formula & symmetry & system & method & remark & result \\
\hline
adlayer of NiCp on Ni/Si-terminated NiSi(010) (axes b < a < c) & - & A = 1.16 nm² & rev-vdW-DF2 & not checked against measurements & mean formation energy per adsorbate (0.9 per nm², against Ni(s), CH4(g) and H2(g)) 4.00 eV; mean formation energy per adsorbate (1.7 per nm², against Ni(s), CH4(g) and H2(g)) 4.21 eV; mean formation energy per adsorbate (2.6 per nm², against Ni(s), CH4(g) and H2(g)) 4.32 eV \\
CoSi$_2$ & - & close-packed ledge of type A, with a fourfold microfacet, on (111)-oriented surfaces, CaF2-type, no reconstruction, vicinal (223) with 15.2 Å wide terraces ending in a complete Si-Co-Si trilayer, step one trilayer high, lowest-energy edge (PBEsol, mid-range μ), minimum edge CN = 5 on Si, +1 Si per period vs. bulk plus terraces & RPBE on rescaled PBEsol geometries & the same calculation in r2SCAN+rVV10 missed its lab check & step formation energy per period (chemical potentials midway between the pure elements' limits) 819 meV; step formation energy per length (chemical potentials midway between the pure elements' limits) 215.1 meV/Å; step formation energy per period (Co-rich, at pure Co's chemical potential) 1137 meV; step formation energy per period (Si-rich, at pure Si's chemical potential) 501 meV \\
diamond-cubic Ge & - & titanium in an interstitial position & r2SCAN with HSE06 band edges & a lower state may be missing; a charge may not be stable; a further charge may be stable; this method missed its lab check & highest stable charge 2 e \\
dehydrated amorphous SiO$_2$ surface exposing strained silicon atoms and bearing 1.4 free OH groups per square nanometer & - & surface O atom (bonded to Si, and to Ta of the adsorbate; 1.1 Å below the adsorbate-free surface's top heavy atom) beside reacted TaCl5 (inserted into a surface Si-O bond), coverage = 0.69/nm2 & r2SCAN on r2SCAN+rVV10 geometries & one small patch, and a learned potential made the glass; the surface is metastable, as it has a lower form; other products may be lower & Bader charge of O (ground state) -1.38 e; Bader charge of O (with the core hole, counting its charge) -0.83 e \\
Al$_{0.67}$Sc$_{0.33}$N:Mg,O (layered hexagonal, planarity enforced, Mg = 2.08% of cations, O = 2.08% of anions) & - & cell and ions relaxed to zero stress, single Al$_{31}$Sc$_{16}$MgN$_{47}$O SQS cell & LDA & not checked against measurements & lattice constant a 3.411 Å; lattice constant c 4.232 Å \\
gaseous IrH(CO)⁻ & - & doublet, anion of: carbonylhydridoiridium & ωB97X-D3(BJ) & - & Hirshfeld charge on the Ir atom -0.40 e; Hirshfeld charge on the H atom -0.25 e; Hirshfeld charge on the carbonyl ligand -0.35 e; Hirshfeld spin population on the Ir atom 1.06; Hirshfeld spin population on the H atom 0.00; Hirshfeld spin population on the carbonyl ligand -0.07 \\
adsorbate-free Cu(111) surface & - & ordered monolayer of the thiol C10H5F17S (R-SH → RS* + ½ H2, R = 1H,1H,2H,2H-perfluorodecyl), grafting density 3.64 molecules/nm², 2 per simulation cell & r2SCAN+rVV10 on rev-vdW-DF2 geometries & not checked against measurements & work function of the uncoated surface 4.93 eV \\
threefold-coordinated Si atom bonded to two Si and one O, close to the interface of HfO$_2$/SiO$_2$ on Si(001) & - & 0.5 Å into the Si from interface 4, the lower (001) face of Si against SiO2, total charge 0, reaction: Si-H + H2S → Si-SH + H2 & HISS & one path at one site in one model; not checked against measurements & forward barrier 1.79 eV \\
TaC & Fm$\bar{3}$m & one O atom captured by the C monovacancy & r2SCAN & not checked against measurements & log10 of the vacancies per host atom needed to trap half of the O (100 °C) -68.2; log10 of the vacancies per host atom needed to trap half of the O (400 °C) -37.9; log10 of the vacancies per host atom needed to trap half of the O (800 °C) -23.9 \\
single Br impurity on a subsurface Ni site 2.0 Å deep in ferromagnetic Ni(111) & - & - & rev-vdW-DF2 & this method missed its lab check on pure metals & substitution energy (Br taken from gaseous HBr minus ½ H2, Ni returned to ferromagnetic solid Ni) 2.70 eV; segregation energy (from the like site 4.0 Å deep, negative if this site is favored) 0.04 eV \\
adsorbed CO on the (211) surface of rhodium & - & A = 1.07 nm² & rev-vdW-DF2 & at best metastable in rev-vdW-DF2; a forced packing, past saturation; may be far too high, as forms that rebuild the surface were set aside & work function (17.8 per nm²) 6.73 eV; mean Bader charge per adsorbate (17.8 per nm²) -0.16 e \\
polar Pca2₁ phase of ZrO$_2$ with 6.25 cat.% Be and compensating vacancies on 3.12% of O sites & - & cell and ions relaxed to zero stress, single Zr$_{30}$Be$_2$O$_{62}$ SQS cell & PBEsol & not checked against measurements & calculated band gap (counting any defect levels) 3.57 eV \\
amorphous In-Ga oxide (In:Ga = 3:1) & - & O atom (bonded to 2 In and 1 Ga at 1.83 to 2.16 Å) (the lower in coupling of 2 such), defect-free, quenched sample 4 & HSE06 on r2SCAN geometries & such values missed their lab check; a learned potential made the glass & quadrupole coupling C_Q of ¹⁷O 4.19 MHz \\
t-phase ZrO$_2$ (P42/nmc) with 6.25% Sr (cation-site basis) and 3.12% compensating O vacancies (O-site basis) & - & film constrained in plane to the (001) net of the polar phase, biaxially strained by 0%, own lowest-energy orientation, alloy modeled by one Zr$_{30}$Sr$_2$O$_{62}$ SQS & r2SCAN & not checked against measurements; the tetragonal cell is distorted, and is tetragonal only on average & shortest edge of the pseudocubic cell 5.079 Å; middle edge of the pseudocubic cell 5.146 Å; longest edge of the pseudocubic cell 5.310 Å \\
atomic O adsorbed on bare anatase TiO2(001) & - & coverage 0.78 per nm² & rev-vdW-DF2//r2SCAN+rVV10 & not checked against measurements; the real surface's reconstruction is left out; a bond of the surface opens & adsorption energy (negative if bound) -3.28 eV; adsorption energy (against half a free O2 molecule) -0.20 eV \\
bare W(110) & - & Mo(CO)6 adsorbed on a full inhibitor layer of trichloro(propyl)silane (bound by Si(nPr)Cl3 → SiC3H7* + 3 Cl*; 1.3 per nm²), 1.48 nm² cell, gas at 10 Pa & transition-state theory on r2SCAN+rVV10 & not checked against measurements; the adsorbed molecule has taken so much charge that it has all but reacted; the inhibitors move aside, over an unknown barrier; with estimated vibrations & log10 of the equilibrium fractional coverage by the intact molecule, ignoring reactions (250 °C) 0.0 \\